First-principles data

Formula  Space group  Case  Functional  Remark  Result  measured
Sn4HfS4Se6  P3m1  on the lattice of Sn4GeS4Se6  HSE06+D3  -  mean electron effective mass 0.43 m_e  -
Mn6BGe2  P-62m  +1.5% strain applied along the [11-20] axis  GGA-PBEsol  -  density of states within about 0.2 eV of the Fermi level 0.736 states/eV per atom; spin polarisation near the Fermi level 65.29 %; largest spin moment on one atom 2.402 μB; energy relative to the unstrained cell 1.492 meV/atom; uniaxial stress, positive in tension 3.129 GPa  -
ZrPd8  I4/mmm  at 4 GPa  r2SCAN meta-GGA  -  change in volume -2.053 %  -
K2CdCl4  C2/m  -  DFT-LDA  -  mean electron effective mass 0.39 m_e  -
In3Ga4NAs6  Cm  -  r2SCAN meta-GGA  -  density 5.594 g/cm³; mean distance to the nearest neighbour 2.360 Å; lattice constant a 17.43 Å; lattice constant b 4.029 Å; lattice constant c 9.905 Å; β of the conventional cell 111.9 °  -
perovskite calcium titanium oxide  Pnma  -  MACE-MPA-0 (machine-learned potential)  -  formation energy -3.3 eV/atom  formation enthalpy -1660.6 kJ/mol (298 K)
Zr2CoN2  I4/mmm  -  r2SCAN-L  -  density of states within about 0.2 eV of the Fermi level 0.390 states/eV per atom  -
Cu2SiSe3  Cm  Cm order with 50% unlike pairs  rSCAN  doubtful: it includes the strain energy of another functional's geometry  energy relative to the Imm2 order 95.30 meV/atom  -
Zn2Al2N2SO  Pm  -  GGA-PBEsol  -  formation energy -1.1 eV/atom  -
NaNbWO6  P-42_1m  ε_biax = +1% in the (001) plane  PET-MAD-S 1.6 (machine-learned potential)  -  energy relative to the unstrained cell 2.004 meV/atom; mean in-plane stress, positive in tension 2.570 GPa  -
RbCd4P2As  R-3m  -  GGA-PBEsol  -  formation energy -0.2 eV/atom  -
Ru2CoNiSi4  Cmmm  -  DFT-LDA  doubtful: the average over energy may be far from the value at the Fermi level itself, and can even change the other way  density of states within about 0.2 eV of the Fermi level 0.623 states/eV per atom  -